Calculated properties

When Pd-substituted Al(111) with 25% Pd in the first atomic layer is calculated with RPBE (remark: the added element's arrangement is assumed), the workfunction is 3.97 eV.

When the Co(3-1-20) surface (P63/mmc) (unreconstructed, terrace ending in a close pair of planes, vicinal to (10-10), second lowest-energy edge termination in PBEsol, whose least coordinated atom is Co with 5 neighbours) is calculated with r2SCAN+rVV10 on rescaled PBEsol geometries (remark: not checked against measurements), the workfunction is 4.31 eV. When Co (phase not stated) is measured, the work function is 5 eV (typical literature value).